Crystal	Symmetry	System	Functional	Remark	ΔE$_{f}$ [eV]
GaAl$_{7}$N$_{7}$As	Pm	neutral Al self-interstitial, 32-atom host supercell, chemical potentials taken from the elemental phases	DFT (PBEsol)	-	4.94
Nb$_{2}$VWC$_{3}$	R3m	neutral vacant C site (site 3 of 3), 28-atom host supercell, chemical potentials taken from the elemental phases	HSE06 hybrid DFT	doubtful: it includes the strain energy of another functional's geometry	2.96
Mg2Cd2S3Te	R3m	neutral S vacancy (next to 3 Cd and 1 Mg), 32-atom cell, from the pure elements	DFT (PBEsol)	-	3.28
KScSeTe	R3m	neutral antisite Te on the Se sublattice, 28-atom host supercell, chemical potentials taken from the elemental phases	DFT (PBEsol)	-	0.82
Ca3Ir2Ga	R-3c	neutral Ir interstitial, 24-atom cell, from the pure elements	TM	doubtful: it includes the strain energy of another functional's geometry	-0.14
MgV$_{2}$O$_{2}$F$_{6}$	C2	neutral O self-interstitial, 33-atom host supercell, chemical potentials taken from the elemental phases	DFT (PBEsol)	-	1.56
Ir$_{3}$Cu	P4/mmm	neutral vacant Cu site, 32-atom cell, Cu-rich growth conditions	PET-OMat-S (machine-learned potential)	-	1.63
TiSi$_{2}$NbC$_{4}$	P3m1	neutral vacant Nb site, 32-atom host supercell, chemical potentials taken from the elemental phases	optB88-vdW	doubtful: it includes the strain energy of another functional's geometry	3.74
Al4PSb3	R3m	neutral Sb-on-P antisite, 32-atom cell, from the pure elements	DFT-LDA	doubtful: it includes the strain energy of another functional's geometry	0.29
Rb2As3	Fmmm	neutral As interstitial, 30-atom cell, As-rich	HSE06 hybrid DFT	doubtful: it includes the strain energy of another functional's geometry	1.36
H$_{8}$CdC$_{4}$N$_{6}$S$_{4}$	P$\bar{1}$	neutral S self-interstitial, 46-atom host supercell, chemical potentials taken from the elemental phases	rev-vdW-DF2	-	1.21
TiNb2Al2	P4/mbm	neutral Ti vacancy, 30-atom cell, from the pure elements	PET-OMAD-S (machine-learned potential)	-	3.26
Sr2MgIr4Ge3	P-4m2	neutral Ir vacancy (site 1 of 3), 30-atom cell, from the pure elements	DFT (PBEsol)	-	1.61
Zr$_{2}$TiNi$_{4}$Sb$_{4}$	I$\bar{4}$2m	neutral vacant Zr site, 33-atom host supercell, chemical potentials taken from the elemental phases	HSE06 hybrid DFT	doubtful: it includes the strain energy of another functional's geometry	4.60
RhF3	Fd-3m	neutral Rh vacancy, 32-atom cell, F-rich	SevenNet-l3i5 (machine-learned potential)	-	-3.34
InGeGaTe$_{3}$	P3m1	neutral vacant Te site (next to 3 Ga and 3 In), 24-atom host supercell, chemical potentials taken from the elemental phases	HSE06 hybrid DFT	doubtful: it includes the strain energy of another functional's geometry	1.30
BaCaIr$_{2}$N$_{2}$	P$\bar{4}$m2	neutral Ir self-interstitial, 24-atom host supercell, chemical potentials taken from the elemental phases	AM05	doubtful: it includes the strain energy of another functional's geometry	3.20
Mg$_{5}$Rh$_{6}$Sn	C2/m	neutral C in an interstitial position, 36-atom host supercell, chemical potentials taken from the elemental phases	GAM	doubtful: it includes the strain energy of another functional's geometry	3.04
Sr$_{2}$Ir$_{4}$InSb$_{3}$	P$\bar{4}$m2	neutral vacant Sb site (5-fold site), 40-atom host supercell, chemical potentials taken from the elemental phases	PET-OMAD-S (machine-learned potential)	-	3.40
La$_{3}$In$_{3}$Ga	P$\bar{1}$	neutral vacant La site (8-fold site), 28-atom host supercell, chemical potentials taken from the elemental phases	mBEEF	doubtful: it includes the strain energy of another functional's geometry	2.82
Sr$_{2}$NiH$_{5}$	I4mm	neutral vacant H site (site 2 of 2), 32-atom host supercell, chemical potentials taken from the elemental phases	DFT (PBEsol)	-	0.63
MgZn$_{6}$Te$_{7}$	R3m	neutral vacant Zn site (site 6 of 6), 42-atom host supercell, chemical potentials taken from the elemental phases	DFT (PBEsol)	-	2.27
CaTi2O4-type iron(II) chromite	-	neutral antisite Cr on the Fe sublattice, 42-atom host supercell, chemical potentials taken from the elemental phases	OFR2	doubtful: it includes the strain energy of another functional's geometry	-0.79
CsAuCdSe$_{2}$	C2/m	neutral vacant Se site, 30-atom host supercell, chemical potentials taken from the elemental phases	HSE06 hybrid DFT	doubtful: it includes the strain energy of another functional's geometry	1.94